r2SCAN run on Pt3CuIn2 (P6/mmm) finished: computed bandgap energy = 0.00 eV
HSE06 run on tetragonal MnS (I4/m, tetragonal) finished: computed bandgap energy = 3.42 eV
HSE06 run on CsCe(BO3)(CO3) (Cc) finished: computed bandgap energy = 3.06 eV
r2SCAN run on Ag3VO4 (R3m) finished: computed bandgap energy = 1.17 eV